Calculated properties

| Formula | Space group | System | Method | Remark | Result |
|---|---|---|---|---|---|
| rhombohedral Al4HfZrC5 (aluminum hafnium zirconium carbide) | R3m | - | SevenNet-l3i5 (machine-learned potential) | - | elastic constant C44 117.4 GPa; Poisson's ratio (Hill average) 0.213 |
| monoclinic W-Mo compound W2Mo3 | C2/m | (100) surface, t_film = 12.8 Å | DFT-PBEsol | - | mean distance to the nearest neighbour 2.616 Å; distance between the film's outermost nuclei 11.19 Å; shortest distance between two atoms 2.514 Å |
| monoclinic InGaAlN3 (indium gallium aluminum nitride) | Cm | - | DFT-PBE | - | mean distance from Ga to its 4 nearest neighbours 2.014 Å |
| hexagonal Ti-Al compound TiAl | P-6m2 | (11-20) surface, t_film = 7.1 Å | DFT-r2SCAN | - | work function 3.39 eV |
| MoPI | P63mc | sheet, 1 layer | r²SCAN+D3(BJ) | doubtful | density of states within about 0.2 eV of the Fermi level 1.115 states/eV per atom |
| monoclinic Ga2LuScO6 (gallium lutetium scandium oxide) | Cm | - | WC | doubtful: it includes the strain energy of another functional's geometry | energy of mixing from GaLuO3 and GaScO3 in the Cm structure -12.74 meV/atom |
| monoclinic Sn3GeSi2N8 | Pm | neutral silicon on the tin site (Si_Sn) (site 1 of 3), relative to the pure elements, supercell of 28 atoms | PET-OMat-S+D3(BJ) (machine-learned potential) | - | defect formation energy -3.10 eV |
| monoclinic Pt-Pd compound Pt2Pd3 | C2/m | - | DFT-PBE | - | lattice constant a 9.246 Å; lattice constant b 2.789 Å; lattice constant c 6.852 Å; density 15.31 g/cm³; mean distance to the nearest neighbour 2.779 Å; β of the conventional cell 119.5 ° |
| monoclinic NbWMoS6 (niobium tungsten molybdenum sulfide) | Cm | 2D sheet, 2 layers thick | r²SCAN+rVV10 | - | density of states within about 0.2 eV of the Fermi level 0.322 states/eV per atom |
| orthorhombic HfTiCSi | Pmc21 | (010) surface, t_film = 9.6 Å | PET-MAD-S 1.6 (machine-learned potential) | - | surface energy 2.11 J/m² |
| rock-salt TiN | Fm-3m | (001) surface, 8.4 Å film | MEAM (force field) | - | surface energy 1.77 J/m² |
| cubic TaB (tantalum boride) | Fm-3m | - | PBE+SOC | - | density of states within about 0.2 eV of the Fermi level 0.196 states/eV per atom; mean Fermi velocity 5.179 10⁵ m/s |